Q: What does HSE06 give for Rb2Li2PbO4 (C2/m)?
A: The calculated minimum direct energy gap is 3.127 eV.

Task: estimate the r2SCAN+SOC result for Sn substituting for Ga in Y4Cu2ZnGa (R-3m) (1 in 4).
Answer: density of electronic states g(E) within roughly 0.4 eV on either side of the Fermi level 0.685 states/eV per atom

Task: estimate the r²SCAN result for Co8Ga7Ni (Cmmm, #65) (mid pair).
Answer: minimum distance between the two nickel atoms 4.000 Å

Task: estimate the PET-OMAD-S+D3(BJ) (machine-learned potential) result for a freestanding sheet of AgHS (Aem2, #39) (number of layers: 1).
Answer: ΔEf 0.00 eV atom⁻¹

Q: What does PBEsol+DMFT give for Nb substituting for Ca in cubic CaSiO3 perovskite (Pm-3m) (1 in 8)?
A: The largest lasting magnetic moment of any d shell in the paramagnetic regime is 2.820 μB and the instantaneous d-shell moment (maximum over sites) is 2.902 μB.

Task: estimate the PBEsol result for SrGaBi (Pnma, #62) (remark: without LO-TO splitting).
Answer: maximum zone-center phonon frequency (no LO-TO splitting) 187 1/cm

Task: estimate the LDA result for a Zn dopant on a Cd site (site 2 of 2) in Cd2HgSe3 (R3, #146) (1-in-8 replacement) (remark: doubtful: it includes the strain energy of another functional's geometry).
Answer: energy of substitution -0.19 eV

Q: What does HSE06+D3(BJ) give for a Te dopant on a Se site (site 4 of 5) in ordered HfS0.75Se1.25 (P3m1, #156) (1-in-20 replacement) (remark: doubtful: it includes the strain energy of another functional's geometry)?
A: The energy of substitution is 1.02 eV.